Compound  Space group  Case  Functional  Remark  Result
Au-In compound Au5In  P2/m, no. 10  (110) surface plane, 11.4 Å film  WC  doubtful: the cells may differ in a second way, such as a distortion that only some of them made, so their differences needn't come from the stated change  work function 4.64 eV
InGa5P5As  Cm, no. 8  Sn incorporated on the P sublattice (Sn_P) (site 5 of 5), 1 in 15  r2SCAN  -  substitution energy 1.79 eV
monoclinic Ga2Se3  -  Ni incorporated on the Ga sublattice (Ni_Ga) (site 2 of 2), 8.33% Ni  r2SCAN  -  lattice constant a 6.712 Å; lattice constant b 11.74 Å; lattice constant c 6.674 Å; mean distance from the doped site to its 4 nearest neighbours 2.355 Å; change in volume per atom -1.087 %
rosiaite-type MnSb2O6  -  Bi incorporated on the Sb sublattice (Bi_Sb), 25% Bi  r2SCAN  -  theoretical gap between filled and empty levels 0.118 eV
Mg-Au-Ag compound Mg2AuAg  P4/mmm, no. 123  neutral antisite Au on the Ag sublattice (Au_Ag), 32-atom cell  r2SCAN  -  density of states within about 0.4 eV of the Fermi level 0.269 states/eV per atom
Ba-Pt-Pd-Zn compound Ba2Pt3PdZn4  P-4m2, no. 115  neutral interstitial H (H_i), 30-atom cell, from the pure elements  HSE06  doubtful: it includes the strain energy of another functional's geometry  formation energy 0.25 eV
cobalt nickel indium antimonide (CoNi2InSb)  P-6m2, no. 187  -  optB88-vdW  -  volume 16.1 Å³/atom
In7AsSb6  Cm, no. 8  Pb incorporated on the In sublattice (Pb_In) (site 7 of 7), 1 in 21  LDA  -  density of states within about 0.4 eV of the Fermi level 0.108 states/eV per atom